r²SCAN run on In2PtGeO6 in R3, uniaxial strain ε = +3.6% along [0001] finished: volume = 12.0 Å³ per atom
MACE-MPA-0 (machine-learned potential) run on MoErN2 in R-3m (remark: not the ground state) finished: volume = 11.8 Å³ per atom
GGA-PBEsol run on InZnSbTe in R3m finished: volume = 31.5 Å³ per atom
HSE run on KLuTe2 in P63/mmc finished: volume = 34.8 Å³ per atom
PET-OMat-S (machine-learned potential) run on Ga8IrCu3 in Pm-3m finished: volume = 16.9 Å³ per atom
HSE run on Cd2OSe in I-42d, pressure: 8 GPa finished: volume = 19.9 Å³ per atom
MACE-MPA-0 (machine-learned potential) run on Pt2Co3Fe3 in P4mm finished: volume = 12.7 Å³ per atom
r²SCAN run on BAl6P2As5 in Imm2 finished: volume = 20.8 Å³ per atom